Computed values

## Cu₂AgPt(1 1 0) surface (P4/mmm), 5.9 Å film
rev-vdW-DF2 results
remark: doubtful
mean density of states in a window of roughly ±0.2 eV centred on EF: 0.403 states/eV per atom

## U2Ru2Sn (P4/mbm), (100) surface, 11.2 Å film
GGA-PBEsol results
mean density of states in a window of roughly ±0.2 eV centred on EF: 2.164 states/eV per atom

## WTa₃(0001) surface (R3̄m), 5.6 Å film
TM results
mean density of states in a window of roughly ±0.2 eV centred on EF: 1.039 states/eV per atom

## Zr₂HfN (Immm)
optB88-vdW results
mean density of states in a window of roughly ±0.2 eV centred on EF: 0.577 states/eV per atom
Fermi velocity averaged over the Fermi surface: 3.703 10⁵ m/s

## Cu₂AgNi(1 0 0) surface (I4/mmm), 9.3 Å film
WC results
mean density of states in a window of roughly ±0.2 eV centred on EF: 0.582 states/eV per atom

## In₂AuPd(1 1 0) surface (Fm3̄m), 4.7 Å film
TM results
remark: doubtful
mean density of states in a window of roughly ±0.2 eV centred on EF: 0.353 states/eV per atom

## CrFe2Pd8 (C2/m), (100) surface, 13.2 Å film
rMS-RPBEl results
remark: not the ground state
mean density of states in a window of roughly ±0.2 eV centred on EF: 0.846 states/eV per atom
spin polarization near EF: -4.45 %
largest single-site spin moment (m_max): 3.469 μB

## Cu₄BaP₂ (C2/m)
optB86b-vdW results
mean density of states in a window of roughly ±0.2 eV centred on EF: 0.368 states/eV per atom

## ZnAuPdSc(1 1 0) surface (F4̄3m), 9.0 Å film
LDA results
remark: doubtful: the k-mesh, or the interpolation on it, may be too coarse
mean density of states in a window of roughly ±0.2 eV centred on EF: 0.508 states/eV per atom

## RhPdZnAl (P4mm), (110) surface, 6.4 Å film
HSE results
mean density of states in a window of roughly ±0.2 eV centred on EF: 0.285 states/eV per atom

## PtFe₄(1 1 0) surface (I4/m), 4.6 Å film
r2SCAN+rVV10 results
mean density of states in a window of roughly ±0.2 eV centred on EF: 1.001 states/eV per atom
spin polarization near EF: -68.97 %
largest single-site spin moment (m_max): 3.256 μB

## PtCaSi(0 0 1) surface (P2₁3), 9.5 Å film
HSE results
mean density of states in a window of roughly ±0.2 eV centred on EF: 0.453 states/eV per atom